Calculated properties

## LiMgHf (space group P4/nmm)
DFT-r2SCAN results
net spin moment: 0.00 μB per atom

## CaCu4Au (space group F-43m)
DFT-r2SCAN results
ΔE_f: -0.21 eV/atom

## Hf2CI2 (space group P-3m1)
DFT-r2SCAN results
G-modulus: 27 GPa
Young's modulus E: 65 GPa

## Mn2Al9C5N (space group P3m1)
DFT-r2SCAN results
maximum magnetic moment on an individual atom: 4.01 Bohr magnetons
saturation magnetization: 0.00 T
magnitude of the spin polarization at the Fermi level: 0.00 %
energy change from FM to the most stable non-FM ordering: -81 meV per magnetic atom

## GaAs5 (space group Pbam)
TASK results
theoretical TASK band gap indirectness (E_dir − E_g): 0.28 eV

## Ba2BiCdO6 (space group R-3), element: O
r²SCAN, with a core hole results
average O 1s binding energy (core-hole method): 526.77 eV
range of O 1s core-level binding energies across sites: 0.00 eV

## KSbO3 (space group R-3), temperature: 300
DFT-HSE06 results
lattice thermal conductivity along the c axis at 300 K (BTE, HSE06): 2.38 W/m·K

## BiSnSe2 (space group P4/mmm)
G₀W₀@r²SCAN results
G0W0 electron lifetime at 2 eV: 5.0 fs
λ_IMFP of electrons at an energy of 2 eV (G0W0): 6.5 nm
λ_IMFP of electrons at an energy of 5 eV (G0W0): 1.8 nm
hot-hole lifetime at 2 eV (G0W0): 15.4 fs
hot-hole inelastic mean free path λ_h at 2 eV from one-shot GW: 10.6 nm

## CsBaAsSe4 (space group Pnma)
r²SCAN+rVV10 results
crystallographic density D_x: 4.79 g/cm³
decomposition energy ΔE_d (compound minus competing phases): 27 meV atom⁻¹
cohesion energy: 3.55 eV/atom

## AlCrO3 (space group R3c)
r²SCAN+U results
incompressibility: 242 GPa

## Cu6TaNbTe8 (space group F-43m), (100) surface
DFT-r2SCAN results
ionization potential: 4.55 eV

## Nb6PtAl (space group Pm-3)
DFT-r2SCAN results
ΔE_f: -0.36 eV/atom